DFT results

[DFT (r2SCAN)] CdZn₃SeTe₃ (Amm2): direction-averaged hole mass m_h (harmonic mean) = 0.246 m_0
[DFT (PBEsol)] RbKLiAs (P2₁/m) (remark: doubtful): direction-averaged hole mass m_h (harmonic mean) = 3.406 m_0
[DFT (r2SCAN)] Ba₂SrIn₄O₉ (R32) (remark: doubtful): direction-averaged hole mass m_h (harmonic mean) = 1.889 m_0
[SCAN] TlPS₂TeSe (P1): direction-averaged hole mass m_h (harmonic mean) = 0.603 m_0